Relaxed structures from a DFT study of an O vacancy near the interface of GeO2 on Ge(001) (model 2)

They can include metastable forms and reference structures, such as a clean host or a free molecule. Learned potentials proposed many of the starting structures, and made any amorphous part.

A reaction's end (Ge124H6O64), relaxed in HSE06:
194
Lattice="11.3532 0 0 0 11.3532 0 -0.3471 0.6245 28.2975" pbc="T T T"
O 11.136 2.548 0.097
Ge 4.594 4.339 0.115
O 6.219 8.191 0.139
Ge 7.67 1.702 0.199
O 0.691 8.398 0.208
O 3.985 9.809 0.365
O 9.874 10.183 0.9
O 9.563 4.543 1.036
Ge 2.917 5.72 1.409
Ge 5.221 8.982 1.352
Ge 5.882 2.851 1.563
Ge 11.087 9.038 1.555
Ge 8.726 11.36 1.637
Ge 8.419 5.752 1.653
Ge 2.262 0.778 1.781
Ge 0.398 2.463 1.765
Ge 4.132 7.3 2.847
Ge 6.923 10.17 2.822
Ge 1.392 4.436 2.852
Ge 9.828 7.341 2.866
Ge 4.215 1.666 2.971
Ge 1.304 10.246 3.022
Ge 9.938 1.524 3.129
Ge 6.99 4.414 3.083
Ge 11.28 5.88 4.248
Ge 2.735 8.714 4.309
Ge 8.341 8.711 4.28
Ge 5.596 0.199 4.356
Ge 8.476 3.017 4.422
Ge 2.825 3.131 4.381
Ge 5.561 5.934 4.363
Ge 11.28 0.153 4.581
Ge 1.313 7.291 5.735
Ge 7.011 1.612 5.799
Ge 1.411 1.656 5.808
Ge 4.176 4.527 5.829
Ge 9.913 4.468 5.763
Ge 7.02 7.304 5.783
Ge 4.183 10.11 5.758
Ge 9.766 10.074 5.812
Ge 2.792 0.2 7.193
Ge 8.411 0.186 7.221
Ge -0.035 3.056 7.208
Ge 5.604 3.067 7.196
Ge 2.731 5.915 7.214
Ge 8.462 5.872 7.169
Ge 5.598 8.716 7.203
Ge 11.236 8.677 7.188
Ge 4.188 1.633 8.613
Ge 9.868 1.615 8.601
Ge 1.349 4.469 8.65
Ge 7.035 4.473 8.608
Ge 4.18 7.302 8.628
Ge 9.858 7.263 8.632
Ge 1.333 10.133 8.579
Ge 7.004 10.141 8.644
Ge 5.601 0.242 10.033
Ge 8.451 3.047 10.008
Ge 5.602 5.87 10.046
Ge 2.762 8.736 10.01
Ge 8.422 8.683 10.023
Ge -0.068 11.546 10.027
Ge 2.774 3.039 10.054
Ge -0.073 5.868 10.063
Ge 7.003 1.683 11.445
Ge 1.377 7.299 11.436
Ge 9.859 10.088 11.419
Ge 4.195 10.154 11.418
Ge 1.348 1.616 11.468
Ge 4.198 4.447 11.496
Ge 9.849 4.442 11.459
Ge 7.002 7.299 11.481
Ge 8.393 11.528 12.745
Ge -0.066 8.667 12.847
Ge 2.807 11.546 12.85
Ge -0.071 3.053 12.878
Ge 2.802 5.914 12.883
Ge 8.422 5.853 12.874
Ge 5.589 8.76 12.875
Ge 5.619 3.071 12.972
Ge 9.8 1.54 14.14
Ge 1.392 10.08 14.209
Ge 4.22 1.548 14.333
Ge 1.356 4.516 14.274
Ge 9.886 7.225 14.278
Ge 4.185 7.367 14.345
Ge 7.046 10.176 14.273
Ge 7.032 4.533 14.431
Ge -0.137 11.439 15.474
Ge 8.405 2.903 15.609
Ge 2.754 3.031 15.578
Ge 8.43 8.658 15.618
Ge -0.12 5.811 15.79
Ge 5.942 6.391 15.794
Ge 2.683 8.68 15.782
Ge 5.602 11.444 15.817
O 7.124 7.629 16.274
H 3.572 3.862 16.577
Ge 1.132 1.687 16.764
Ge 10.105 3.952 16.96
Ge 10.134 9.848 17.009
Ge 7.005 1.622 17.133
Ge 1.046 7.436 17.23
Ge 4.019 10.102 17.252
O 5.275 6.203 17.438
O 0.037 2.868 17.533
O 0.045 8.816 17.707
O 5.904 2.745 18.016
O 9.18 7.221 18.175
Ge 2.56 0.505 18.34
O 9.803 11.025 18.278
O 9.189 4.143 18.461
H 8.266 7.122 18.465
O 4.519 8.9 18.501
O 1.593 6.648 18.741
Ge 5.221 7.331 18.778
O 7.242 10.257 18.836
Ge 8.266 11.713 18.794
H 9.701 7.088 18.974
O 3.345 1.94 19.073
Ge 4.98 2.372 19.445
O 1.612 10.969 19.52
O 6.734 7.685 19.619
O 4.345 6.358 19.945
O 5.687 0.925 20.135
Ge 9.813 4.183 20.074
H 8.522 0.98 20.162
O 10.72 5.689 20.223
Ge 1.119 5.885 20.241
Ge 7.222 9.248 20.245
O 10.798 2.816 20.515
O 1.803 4.275 20.505
O 5.086 3.611 20.646
O 8.8 9.087 20.939
O 8.387 3.988 21.037
Ge 1.064 11.242 21.14
Ge 4.967 5.261 21.15
O 10.71 11.032 21.339
Ge 0.926 3.037 21.41
O 6.308 9.99 21.546
O 1.653 1.478 21.586
O 1.517 6.858 21.634
Ge 5.674 11.599 21.734
O 6.466 5.803 21.839
O 1.744 9.94 22.054
Ge 9.696 9.917 22.201
O 3.935 8.274 22.291
Ge 7.823 4.883 22.407
O 3.812 5.369 22.447
O 4.118 11.3 22.433
Ge 2.936 6.855 22.647
O 6.435 1.417 22.742
Ge 3.297 9.823 22.788
O 9.165 5.881 22.869
O 0.542 3.618 23.002
O 10.341 8.557 23.065
O 8.769 10.925 23.285
O 7.391 3.878 23.747
Ge 9.324 7.341 23.794
O 7.684 7.934 23.986
Ge 6.691 2.355 24.178
O 0.644 11.062 24.269
O 2.616 6.986 24.36
H 1.398 10.474 24.435
O 3.04 9.761 24.534
Ge 0.922 3.283 24.666
O 2.567 2.716 24.786
Ge 8.46 11.217 24.978
O 7.85 1.492 25.144
O 5.33 2.776 25.161
O 10.223 7.057 25.237
Ge 3.365 8.226 25.348
O -0.119 2.126 25.449
O 0.704 4.819 25.42
O 5.109 8.12 25.355
Ge 6.815 8.487 25.399
O 7.147 10.2 25.54
Ge 0.112 11.771 25.757
Ge 3.813 2.745 25.994
O 9.847 11.133 26.041
Ge 10.776 5.712 26.169
O 9.389 4.719 26.551
O 7.528 7.581 26.703
O 2.523 8.194 26.856
O 3.823 1.308 26.993
O 3.54 4.142 27.009
O 1.254 11.383 27.025
H 6.668 1.848 27.214
O 0.155 6.426 27.568
O 5.366 6.115 27.683
Ge 1.33 7.634 28.048
Ge 2.672 11.795 28.009
Ge 9.197 3.899 28.09
Ge 6.626 7.249 28.164

A reaction's end (Ge124H6O64), relaxed in HSE06:
194
Lattice="11.3532 0 0 0 11.3532 0 -0.3471 0.6245 28.2975" pbc="T T T"
O 11.119 2.508 0.101
Ge 4.583 4.329 0.114
Ge 7.65 1.671 0.201
O 6.212 8.171 0.157
O 0.673 8.38 0.195
O 4 9.809 0.35
O 9.852 10.152 0.904
O 9.546 4.505 1.038
Ge 2.906 5.707 1.409
Ge 5.21 8.969 1.359
Ge 11.072 9.01 1.549
Ge 5.865 2.827 1.557
Ge 8.71 11.334 1.641
Ge 8.406 5.719 1.652
Ge 2.254 0.754 1.778
Ge 0.386 2.436 1.768
Ge 1.379 4.414 2.847
Ge 4.115 7.282 2.85
Ge 6.91 10.147 2.831
Ge 9.816 7.311 2.862
Ge 4.202 1.643 2.971
Ge 1.289 10.218 3.013
Ge 9.924 1.496 3.132
Ge 6.972 4.383 3.08
Ge 11.262 5.851 4.247
Ge 2.712 8.687 4.311
Ge 8.326 8.676 4.278
Ge 5.578 0.174 4.361
Ge 8.455 2.985 4.423
Ge 2.81 3.106 4.377
Ge 5.54 5.902 4.357
Ge 11.266 0.12 4.578
Ge 1.289 7.263 5.739
Ge 1.396 1.628 5.801
Ge 6.992 1.582 5.806
Ge 9.891 4.439 5.76
Ge 4.158 4.496 5.832
Ge 6.999 7.264 5.774
Ge 9.749 10.041 5.809
Ge 4.161 10.081 5.757
Ge 2.77 0.172 7.191
Ge -0.055 3.023 7.197
Ge 5.582 3.033 7.205
Ge 8.43 5.832 7.167
Ge 2.71 5.885 7.213
Ge 11.206 8.643 7.195
Ge 5.579 8.676 7.188
Ge 8.392 11.499 7.222
Ge 4.169 1.591 8.622
Ge 9.852 1.582 8.592
Ge 1.322 4.438 8.642
Ge 7.013 4.433 8.622
Ge 9.81 7.229 8.631
Ge 4.163 7.271 8.621
Ge 1.306 10.109 8.574
Ge 6.982 10.087 8.633
Ge 2.745 3.007 10.045
Ge 8.436 2.995 10.011
Ge 11.226 5.825 10.042
Ge 8.375 8.636 10.045
Ge 2.749 8.719 9.99
Ge -0.094 11.52 10.031
Ge 5.578 11.52 10.025
Ge 5.584 5.847 10.051
Ge 7.005 1.58 11.424
Ge 1.328 7.285 11.366
Ge 4.187 10.089 11.441
Ge 9.823 10.062 11.415
Ge 1.327 1.592 11.475
Ge 4.173 4.411 11.48
Ge 9.811 4.407 11.466
Ge 6.956 7.26 11.531
Ge 2.698 5.877 12.802
Ge -0.066 8.665 12.807
Ge 2.805 11.52 12.837
Ge 8.375 11.457 12.808
Ge -0.107 3.019 12.885
Ge 5.599 2.963 12.891
Ge 8.385 5.8 12.904
Ge 5.524 8.685 12.968
Ge 9.792 1.505 14.171
Ge 9.939 7.201 14.216
Ge 1.389 10.071 14.189
Ge 4.214 1.524 14.328
Ge 1.321 4.511 14.259
Ge 3.962 7.288 14.344
Ge 6.985 4.351 14.365
Ge 6.989 10.134 14.356
O 6.883 7.251 14.953
Ge 2.835 3.124 15.536
Ge 8.21 8.301 15.502
Ge 0.035 11.577 15.469
Ge 8.409 2.862 15.639
Ge 5.707 6.113 15.62
Ge -0.105 5.854 15.79
Ge 2.604 8.701 15.823
Ge 5.611 11.48 15.865
H 3.704 3.989 16.463
H 9.007 9.831 16.612
Ge 1.242 1.838 16.778
Ge 10.107 4.003 16.937
Ge 7.038 1.626 17.213
O 8.419 7.751 17.183
Ge 4.015 10.124 17.24
Ge 10.38 10.238 17.19
Ge 0.947 7.525 17.294
O 5.828 6.442 17.382
H 7.733 7.118 17.423
O 0.07 2.958 17.518
O -0.118 8.835 17.838
O 5.92 2.774 18.044
Ge 2.587 0.555 18.348
O 9.202 4.278 18.431
O 4.58 8.922 18.459
O 10.008 11.391 18.463
O 1.563 6.719 18.758
Ge 5.368 7.405 18.779
Ge 8.366 0.502 18.933
O 7.474 10.322 18.936
O 3.373 1.97 19.109
Ge 5.01 2.394 19.482
O 1.583 11.021 19.487
O 6.773 7.768 19.748
O 4.449 6.301 19.78
Ge 9.787 4.29 20.065
O 5.705 0.934 20.151
H 8.502 1.16 20.3
O 10.688 5.776 20.274
Ge 1.072 5.965 20.261
Ge 7.354 9.296 20.328
O 10.756 2.902 20.499
O 1.766 4.352 20.494
O 5.121 3.628 20.683
O 8.351 4.084 21.01
Ge 4.995 5.301 21.108
O 8.89 9.069 21.077
Ge 1.073 11.306 21.123
Ge 0.893 3.103 21.384
O 10.732 11.083 21.397
O 1.65 1.552 21.533
O 1.509 6.947 21.636
O 6.403 10.055 21.598
Ge 5.73 11.641 21.767
O 6.441 5.857 21.892
O 1.793 10.022 22.03
O 3.785 5.427 22.348
O 3.95 8.325 22.271
Ge 9.771 9.957 22.304
Ge 7.824 4.95 22.418
O 4.183 11.34 22.489
Ge 2.941 6.912 22.626
O 6.483 1.494 22.739
Ge 3.326 9.873 22.795
O 9.17 5.943 22.88
O 0.528 3.642 22.995
O 10.405 8.613 23.202
O 8.809 10.979 23.344
O 7.436 3.928 23.762
Ge 9.34 7.38 23.837
O 7.703 7.992 24.012
Ge 6.718 2.412 24.192
O 2.656 6.994 24.346
O 0.607 11.053 24.269
H 1.355 10.454 24.42
O 3.021 9.772 24.531
Ge 0.932 3.298 24.651
O 2.581 2.737 24.761
Ge 8.467 11.261 25.029
O 7.85 1.536 25.178
O 5.339 2.824 25.158
O 10.197 7.049 25.295
Ge 3.368 8.242 25.349
O -0.095 2.135 25.444
O 0.705 4.829 25.415
O 5.114 8.171 25.367
Ge 6.823 8.525 25.425
O 7.157 10.237 25.589
Ge 0.118 11.782 25.765
Ge 3.817 2.759 25.981
O 9.849 11.181 26.097
Ge 10.77 5.689 26.189
O 9.388 4.683 26.556
O 7.521 7.587 26.715
O 2.511 8.184 26.848
O 3.827 1.316 26.975
O 3.52 4.14 27.009
O 1.274 11.376 27.012
H 6.641 1.805 27.224
O 0.159 6.387 27.592
O 5.357 6.101 27.677
Ge 1.323 7.619 28.044
Ge 2.685 11.796 28
Ge 9.182 3.862 28.091
Ge 6.617 7.23 28.168
